DFT results

Within the study of doping limits (r2SCAN+rVV10, against HSE06's band edges), orthorhombic Ac₄O₃I₄ (Pmm2) is found to have an n-type doping limit below the conduction band minimum of -0.41 eV.
rhombohedral AlSbO₃ (R3̄) was studied in the study of doping limits (r2SCAN+rVV10, against HSE06's band edges), where its n-type doping limit below the conduction band minimum equals 0.33 eV and its p-type Fermi level limit above E_v equals 0.67 eV.
Within the study of doping limits (r2SCAN+rVV10, against HSE06's band edges), monoclinic Sb₂P₉ (C2/c) is found to have an n-type doping limit below the conduction band minimum of -0.04 eV.
monoclinic LaZr₃N₅ (C2/m) was studied in the study of doping limits (r2SCAN, against HSE06's band edges), where its n-type doping limit below the conduction band minimum equals -0.91 eV and its p-type Fermi level limit above E_v equals 0.62 eV.
Within the study of doping limits (r2SCAN, against HSE06's band edges), (NH4)6Tl3Mg8RuF27 (R-3) is found to have an n-type doping limit below the conduction band minimum of 4.10 eV.
trigonal Mg₃Zn₁₁O₁₄ (P3) was studied in the study of doping limits (r2SCAN+rVV10, against HSE06's band edges), where its n-type doping limit below the conduction band minimum equals -1.52 eV and its p-type Fermi level limit above E_v equals -0.03 eV.
Within the study of doping limits (r2SCAN+rVV10, against HSE06's band edges), beta-indium sesquiselenide is found to have an n-type doping limit below the conduction band minimum of -0.88 eV.
Within the study of doping limits (r2SCAN, against HSE06's band edges), monoclinic GeSi (P2₁) is found to have an n-type doping limit below the conduction band minimum of -0.61 eV and a p-type Fermi level limit above E_v of -1.55 eV.
Within the study of doping limits (r2SCAN, against HSE06's band edges), hexagonal potassium bismuthate (KBiO₃) (P6₃22) is found to have an n-type doping limit below the conduction band minimum of -1.33 eV.
Within the study of doping limits (r2SCAN+rVV10, against HSE06's band edges), monoclinic Mg₁₅OsBr₆Cl₂₆ (C2/m) is found to have an n-type doping limit below the conduction band minimum of 3.61 eV and a p-type Fermi level limit above E_v of -1.34 eV.
cubic Rb₂KBiO₃ (P2₁3) was studied in the study of doping limits (r2SCAN, against HSE06's band edges), where its n-type doping limit below the conduction band minimum equals 0.54 eV.
tetragonal Y₄Si₂O₇S₃ (I4₁/amd) was studied in the study of doping limits (r2SCAN, against HSE06's band edges), where its n-type doping limit below the conduction band minimum equals 0.77 eV and its p-type Fermi level limit above E_v equals 0.73 eV.
Within the study of doping limits (r2SCAN+rVV10, against HSE06's band edges), KInGe4Se6S4 (C2) is found to have an n-type doping limit below the conduction band minimum of 1.18 eV.
MgCd2ZnO4 (Imma) was studied in the study of doping limits (r2SCAN, against HSE06's band edges), where its n-type doping limit below the conduction band minimum equals -0.79 eV and its p-type Fermi level limit above E_v equals 0.52 eV.
Within the study of doping limits (r2SCAN+rVV10, against HSE06's band edges), Sr4Bi2O (I4mm) is found to have an n-type doping limit below the conduction band minimum of -0.59 eV and a p-type Fermi level limit above E_v of -0.55 eV.
Within the study of doping limits (r2SCAN+rVV10, against HSE06's band edges), monoclinic In₃SbAsP (Cm) is found to have an n-type doping limit below the conduction band minimum of -0.84 eV.